Calculated properties

Task: estimate the PBEsol on r2SCAN geometries result for an Ag atom dissolved interstitially in amorphous TiB2 (atom relaxed after insertion at the largest voids, unweighted mean over sites) (remark: not checked against measurements; a learned potential made the glass; the glass settled further at some sites).
Answer: solution energy (against bulk Ag) 1.03 eV

Q: What does r2SCAN give for vacancy-assisted gallium migration in Nb4N3 (space group #139) (substitutional on the Nb site, paired with V_Nb) (remark: not checked against measurements)?
A: The solute-vacancy binding energy (positive if they attract) is 0.30 eV.

Q: What does RPBE//r2SCAN+rVV10 give for the removal of one surface atom as Al(g) on initially bare Al(100), after adsorbing 6.3 S per nm² (1.27 nm² cell) (remark: not checked against measurements; a rebuilt layer, which a real surface needn't reach; an upper bound)?
A: The removal energy (at the easiest site found, with any ligands taken from the surface) is 3.75 eV.

Task: estimate the RPBE//rev-vdW-DF2 result for the reaction 2 WOCl4(g) + 3 H2(g) → W(s) + WO2Cl2(g) + 6 HCl(g) (remark: this method missed its lab check, putting depositions too far uphill).
Answer: electronic reaction energy 1.45 eV, reaction free energy with each gas at 1 bar (200 °C) -0.07 eV, reaction free energy with each gas at 1 bar (300 °C) -0.38 eV and reaction free energy with each gas at 1 bar (400 °C) -0.69 eV